Zr3As (P42/n), (310) surface / r2SCAN+rVV10 / γ_surf: 2.01 J m-2
monoclinic AgHgBr3 (C2/m), (13-1) surface plane / r2SCAN+D4 (remark: perhaps lowered by a distortion) / γ_surf: 0.19 J m-2
Ba4SbAsO (I4mm), (103) surface / r2SCAN+rVV10 (remark: may be polar) / γ_surf: 0.75 J m-2
GeSi7O16 (P3121), (10-11) surface / r2SCAN meta-GGA (remark: may be polar) / γ_surf: 2.15 J m-2
orthorhombic La4O4SeS2 (Amm2), (100) surface plane / r2SCAN meta-GGA / γ_surf: 0.83 J m-2
monoclinic Ag2HgSiSe3S (Cm), (010) surface plane / r2SCAN+rVV10 / γ_surf: 0.47 J m-2
4H-barium rhodate (P63/mmc), (11-20) surface plane / r2SCAN meta-GGA / γ_surf: 1.07 J m-2
tetragonal PtPb2 (I4/mcm), (310) surface plane / r2SCAN+rVV10 / γ_surf: 0.66 J m-2